Simulation summary

- ordered Cd0.2Zn0.8Se0.2Te0.8 (R3m), (10-10) biaxial strain, ε = +1.2%: hybrid DFT (HSE06) out-of-plane strain ε_⊥ for the (10-10) orientation -0.944 %
- fluorite CaF2: AFQMC energy of cohesion 5.448 eV per atom [measured: cohesive energy = 374 kcal/mol, or 5.41 eV per atom]
- NbTiCN (R3m), at 7.5 GPa: DFT (r2SCAN) wavenumber of the lowest-lying optical phonon at the Brillouin zone centre (negative if imaginary) 182.9 cm-1
- Ni4Au (R-3m), P = 8 GPa: DFT (LDA) density of states within about 0.2 eV of the Fermi energy 1.587 states/eV per atom, spin polarisation of the electronic states near the Fermi level -74.99 %, maximum site-projected spin moment 0.619 Bohr magnetons
- NaAsS2 (C2/c): DFT-PBEsol length of lattice vector a 7.770 Å, cell parameter along the b axis 8.158 Å, lattice constant c 6.466 Å, D_calc 3.089 g cm⁻³, mean distance to the closest neighbouring atom 2.407 Å, conventional unit cell angle β 121.8 deg [measured: NaAsS2 (monoclinic, P21/c): density = 2.86 g/cm³ (directly measured density)]
- PbAt2 (Cmc2_1): DD-r2SCANH calculated band gap E_g 2.4 eV
- AuPd2Zn (P4/mmm): HISS (remark: doubtful: it relaxed to a cell whose proportions differ from the given one's by over 8%) compression modulus 153 GPa
- ordered Ba0.5Sr0.5CaGe (Pmn2_1): MN12-SX calculated lowest direct bandgap 0.837 eV
- V2AlZn2 (P1): DFT (r2SCAN) (remark: doubtful: the cell and its end members may not have kept one structure) energy of mixing ΔE_mix (reference states: V2Al3 and V2Zn3, both in space group C2/m) 29.18 meV/atom
- Ca3In2As4 (C2/m): hybrid DFT (HSE06) cell volume per atom 28 A^3/atom
- GeS2 (I-42d): hybrid DFT (HSE06) calculated band gap E_g 3.8 eV [measured: GeS2 (amorphous): optical gap = 3.07 eV]
- KNa3N4Cl2 (Cm): hybrid DFT (HSE06) cell volume per atom 19 A^3/atom
- V2MoCr (Immm): DFT (r2SCAN) length of lattice vector a 4.209 Å, cell parameter along the b axis 4.223 Å, lattice constant c 5.962 Å, D_calc 7.832 g cm⁻³, mean distance to the closest neighbouring atom 2.578 Å, average nearest-neighbor distance around Cr (CN = 8) 2.581 Å
- SrRhZn (Imma): DFT-PBEsol wavenumber of the lowest-lying optical phonon at the Brillouin zone centre (negative if imaginary) 82.06 cm-1, λ 0.325, electronic mean free path ℓ at room temperature 6.114 nm
- HfZr2NbN4 (Pmmm): DFT-PBEsol calculated band gap E_g 0.0 eV
- wolframite-type ScNbO4 (P2/c), +1% uniaxial strain along [001]: DFT (r2SCAN) strain energy 0.789 meV/atom, uniaxial stress σ (positive in tension) 2.174 GPa
- CdGeIn4O8 (R3m): SevenNet-l3i5 (machine-learned potential) elastic stiffness c44 28.12 GPa, Poisson's ratio from the Hill-averaged bulk and shear moduli 0.358, longitudinal sound velocity v_l (polycrystalline) 4.952 km s⁻¹, transverse acoustic velocity v_T in polycrystalline form 2.326 km s⁻¹, Θ_D (elastic) 319.9 K
- AlB2-type MgB2 (P6/mmm): DFT (r2SCAN) ρλ figure of merit for c-axis transport 11.05 10⁻¹⁶ Ω m²
- Ti3Ru4Cu (Pmmm): DFT (r2SCAN) density of states within about 0.2 eV of the Fermi energy 0.632 states/eV per atom
- ZnTi2Mo (P4/mmm): DFT (r2SCAN) basal-plane ρ_e-ph at room temperature 30.39 micro-ohm cm, phonon contribution to the c-axis resistivity at room temperature 39.08 micro-ohm cm, λ 0.607, electronic mean free path ℓ at room temperature 3.195 nm
- BaSiN2 (I-42d): DFT (r2SCAN) m_h* (harmonic average over directions) 0.746 m0
- LaYCN2O2 (P3m1): DFT (LDA) (remark: without LO-TO splitting) ω_max(Γ) 2137 cm-1
- Cu2Sn (P4/nmm): PBEsol+SOC density of states within about 0.2 eV of the Fermi energy 0.325 states/eV per atom
- Co2Fe3 (C2/m), (001) biaxial strain, ε = +1.2%: DFT (r2SCAN) (remark: without LO-TO splitting) ω_max(Γ) 288 cm-1